First-principles data

zinc telluride in F$\bar{4}$3m, #216, tungsten atom occupying a zinc lattice site by r2SCAN+rVV10 with HSE06 band edges -> zero-phonon energy for electron capture at a centre of charge +2 1.69 eV, relaxation energy for electron capture in charge state +2 0.23 eV, average phonon energy for electron capture in charge state +2 15 meV, lower limit of the Huang-Rhys parameter for electron capture at q = +2 15.1, classical ΔE$_{b}$ for nonradiative electron capture at charge +2 2.29 eV, emission FWHM at 300 K for electron capture in charge state +2 0.26 eV
a-InGaZnO (In:Ga:Zn = 1:1:4), O atom (bonded to 1 Ga and 3 Zn at 1.86 to 2.14 Å), defect-free, melt-quenched sample 3 by r2SCAN with semicore states (remark: such values missed their lab check; a learned potential made the glass) -> ¹⁷O quadrupolar coupling constant C_Q -2.45 MHz
m-ZrO$_{2}$ (111) slab in vacuum (P21/c, 8 cation layers), exchange of one O for 2 F on both faces, 4 per face per 49 Å² cell by LDA on r2SCAN+rVV10 geometries (remark: not checked against measurements) -> γ$_{surf}$ (mean of both faces, relative to the crystal and free HF and H2O at 0 K) -0.88 J/m², formation energy relative to bulk monoclinic P21/c and gas-phase HF and H$_{2}$O at 0 K -168.8 meV per cation, reaction energy relative to the bare film per O replaced by 2 F, consuming HF and releasing H$_{2}$O (negative if favorable) -1.847 eV, unsigned vacuum potential jump ΔV$_{vac}$ between opposite faces 0.00 eV
fourth transition state in the aqueous cleavage of the Si-O bond of SiF3-OAs(OH)2 (a cluster model of arsenic-doped oxide) by H3PO4, 3 further explicit waters, etchant at 1 mol/L, associative path; at this point: Si-O breaks by ωB97M-V/SMD//B3LYP-D4 -> Si(central)–O(leaving) Wiberg index 0.07, IAO net charge q(Si) of the central atom 2.02 e, IAO atomic charge on the departing O atom -0.79 e
zinc monoxide in P6$_{3}$mc, #186, shear displacement of 1/3[$\bar{1}$2$\bar{1}$0] across the (10$\bar{1}$0) slip plane, slip plane between atomic planes 1.87 Å apart, p = 2×10²⁰ cm⁻³ by r2SCAN (remark: not checked against measurements) -> γ$_{us}$ (normal relaxation only) 1151 mJ/m², u$_{max}$/u$_{slip}$ on the γ-line, with relaxation only perpendicular to the slip plane 0.5, ideal shear strength (atoms relaxed only normal to the slip plane) 12.06 GPa
bare Si(100), with buckled dimers (p(2×2)) versus amorphous Si3N4 with 4.3 NH2 and 4.3 NH per nm², initial uptake of SiH3Cl with no inhibitor, precursor pressure at the surface 10 Pa by transition-state theory on r2SCAN+rVV10 (no better than guessing on published processes) (remark: this method missed its lab check on sticking probabilities; first steps on ideal surfaces, not a film's selectivity; one patch of a glass that a learned potential made; the slab has a lower form; this approach missed its lab check on selectivity) -> log10 uptake rate ratio (bare Si to Si$_{3}$N$_{4}$) at 400 °C 1.8, log10 uptake rate ratio (bare Si to Si$_{3}$N$_{4}$) at 500 °C 1.6, log10 uptake rate ratio (bare Si to Si$_{3}$N$_{4}$) at 600 °C 1.1
amorphous Si$_{3}$N$_{4}$ slab terminated by NH$_{2}$ (4.3 nm⁻²) and NH (4.3 nm⁻²), surface Si atom (bonded to 3 N, and to O of the adsorbate; 2.4 Å below the adsorbate-free surface's top heavy atom) beside reacted W(CO)6 (inserted into a surface Si-N bond), surface coverage 0.86 nm⁻² by r2SCAN ΔSCF on r2SCAN+rVV10 geometries (remark: its lab check passed, but had no case like this; one small patch, and a learned potential made the glass; the surface is metastable, as it has a lower form; other products may be lower) -> binding energy E$_{b}$ of the silicon 2p3/2 level with respect to the vacuum level of the surface without adsorbates (calibrated to one measured line) 105.37 eV, Si 2p3/2 binding energy shift relative to the substrate peak 0.14 eV, Si 2p3/2 initial-state shift vs. the substrate line 0.07 eV, final-state (screening) contribution to the Si 2p3/2 binding energy shift from the substrate line 0.07 eV
protonolysis reaction SiHCl$_{3}$(g) + HN(CH$_{3}$)$_{2}$(g) → SiHCl$_{2}$N(CH$_{3}$)$_{2}$(g) + HCl(g) by PW6B95-D3(BJ)//ωB97X-D3(BJ) (remark: the same calculation in ωB97M-V missed its lab check on activation energies) -> enthalpy barrier at 298 K with respect to the free reactants on the singlet potential energy surface 19.9 kJ mol⁻¹